DFT results

Task: estimate the r2SCAN + transition-state theory with r2SCAN vibrations result for tetragonal moly disilicide (MoSi<sub>2</sub>) [I4/mmm] (0.2 at.% excess Mo) (remark: this method missed its lab check on diffusion in compounds; uses lower magnetic states in which it wasn't relaxed; may not be converged with the cell's size; a lower path may exist).
Answer: activation energy for net-transport (non-tracer) diffusion of Si in the basal plane at 300 °C 1.37 eV, base-10 logarithm of the in-plane (basal) diffusion coefficient of Si for net transport rather than tracer motion, in cm²/s, at 100 °C -21.7, base-10 logarithm of the in-plane (basal) diffusion coefficient of Si for net transport rather than tracer motion, in cm²/s, at 300 °C -15.5, base-10 logarithm of the in-plane (basal) diffusion coefficient of Si for net transport rather than tracer motion, in cm²/s, at 400 °C -13.7, pre-exponential factor of the net-transport (non-tracer) diffusion coefficient of Si in the basal plane 0.0004 cm²/s and activation volume for net-transport (non-tracer) diffusion of Si in the basal plane 0.39 atomic volumes